Compound  Space group  Theory  Remark  Magnetic moment per atom [μB per atom]
Fe₂TcIn intermetallic  No. 139  r²SCAN  the magnetic order is undecided  1.1
SiTeS  P-1  r²SCAN+D4  -  0.0
zinc-blende GaN  F-43m  r²SCANh  -  0.0
HfTi₂C₂ (hafnium titanium carbide)  No. 164  r²SCAN  -  0.0
Ba₂GeO₄  No. 33  HSE  -  0.0
Ti₈SbSi₁₅O₄₇F  No. 1  r²SCANh  -  0.0
CuSbSe  No. 31  r²SCAN  -  0.0
TaMnFeSi (tantalum manganese iron silicide)  No. 216  r²SCAN  -  0.0